DFT results

CdP2Si (space group I-42d) (at the r²SCAN equilibrium geometry) was studied in evGW0, where its theoretical least direct gap equals 2.24 eV. In experiments on it, the smallest direct gap is 2.75 eV (chalcopyrite, 300 K, electroreflectance).
Within HSEsol, H3InO3 (space group R-3) is found to have a theoretical least direct gap of 4.81 eV. In experiments on H3InO3 (Im-3), the band gap is 5.17 eV.